| crystal | space group | case | functional | calculated lowest direct bandgap [eV] |
|---|---|---|---|---|
| orthorhombic Na₂PtS₂(010) surface | Immm | d_slab = 6.6 Å | HISS+SOC | 3.441 |